Computed values

monoclinic Sn4S5Se3 in Cm; PET-OMAD-S (machine-learned potential) (remark: doubtful: it includes the strain energy of another functional's geometry); formation energy -0.4 eV per atom
LiAl in P4/mmm; revPBE; volume 16 Å³ per atom
hexagonal TaNbWC3 in P-6; PET-OMat-S (machine-learned potential); volume 12 Å³ per atom
hexagonal FeTe in P63/mmc; PBEsol; density 8.794 g/cm³; mean distance to the nearest neighbour 2.558 Å; lattice constant a 4.010 Å; lattice constant c 4.976 Å; mean distance from the Te site to its 6 nearest neighbours 2.628 Å; vs experiment: a = 3.8, c = 5.65 Å (NiAs type); FeTe (tetragonal, P4/nmm): density 6.8 g/cm³ (298 K)
zinc-blende indium(III) phosphide in F-43m, -4.5% (001) biaxial strain, out-of-plane dimension fixed; GFN1-xTB (tight binding); energy relative to the unstrained cell 56.10 meV/atom; mean in-plane stress, positive in tension -8.356 GPa
orthorhombic lithium metathiogermanate (Li2GeS3) in Cmc21; rSCAN; theoretical smallest direct gap 2.973 eV
trigonal Mn2PBr in P3m1, lattice parameters set to Mn2PI values; HSE03; largest spin moment on one atom 4.109 μB
orthorhombic Pt2GaSb in Pmn21, under biaxial strain of +1.2% in the (001) plane; PET-OMAD-S (machine-learned potential); volume 18 Å³ per atom